Compound & Space group & Theory & Remark & Mixing energy relative to Pd$_2$AuZn and Pd$_2$CuZn in the P4/mmm structure [meV atom⁻¹] \\
\hline
Pd$_6$CuAu$_2$Zn$_3$ & Cmmm & LDA & doubtful: it includes the strain energy of another functional's geometry & 15.38 \\
Pd$_6$Cu$_2$AuZn$_3$ & Cmmm & LDA & doubtful: it includes the strain energy of another functional's geometry & 21.56 \\